First-principles data

TiN(111), with a full layer of O in the places of the next N, and H on one O in three, reaction O-H* + Mo(cht)(CO)3 → O-Mo(CO)3(cht·H)* (Mo(cht)(CO)3 = tricarbonyl(cycloheptatriene)molybdenum), 0.93 nm² cell, gas at 10 Pa; transition-state theory on rev-vdW-DF2//r²SCAN+rVV10 (remark: this method missed its lab check on sticking probabilities; a higher saddle may lie on the way; a lower path may exist; a structure isn't fully relaxed; crowded by its periodic images); log10 of the reverse rate constant in s⁻¹ (250 °C) 5.4